Calculated properties

Calculations on the reaction N-Zr(C5H5)(NH2)2* + NH3 → N-Zr(NH2)3* + CpH (co-reactant's ligand exchange; following N-H* + ZrCp(NMe2)3 → N-Zr(C5H5)(NMe2)2* + HNMe2 and then N-Zr(C5H5)(NMe2)2* + NH3 → N-Zr(C5H5)(NH2)(NMe2)* + HNMe2 and then N-Zr(C5H5)(NH2)(NMe2)* + NH3 → N-Zr(C5H5)(NH2)2* + HNMe2; the grafted Zr is bonded to one NH of the surface) on β-Si3N4(0001) with 6.0 NH2 and 6.0 NH per nm² (1.50 nm² cell) with r2SCAN+rVV10 yield a H-C distance at the transition state (a bond that the reaction forms) of 1.24 Å, a Zr-N distance at the transition state (a bond that the reaction forms) of 2.17 Å, a N-H distance at the transition state (a bond that the reaction breaks) of 1.60 Å, a Zr-C distance at the transition state (a bond that the reaction breaks, shortest of 5) of 2.79 Å, a Zr-C distance at the transition state (a bond that the reaction breaks, longest of 5) of 3.80 Å and a lower bound on the transition state's imaginary frequency of 497 cm-1.
With r2SCAN+rVV10, we obtain for the reaction O-H* + Y(EtCp)3 → O-Y(EtCp)2* + EtCpH (first ligand exchange) on hydroxylated Y2O3 (bixbyite) (111), 3.1 bridging OH/nm^2 (1.94 nm² surface cell) a H-C distance at the transition state (a bond that the reaction forms) of 1.38 Å, a Y-O distance at the transition state (a bond that the reaction forms) of 2.19 Å, a O-H distance at the transition state (a bond that the reaction breaks) of 1.34 Å, a Y-C distance at the transition state (a bond that the reaction breaks, shortest of 5) of 2.77 Å, a Y-C distance at the transition state (a bond that the reaction breaks, longest of 5) of 3.93 Å and a lower bound on the transition state's imaginary frequency of 1279 cm-1.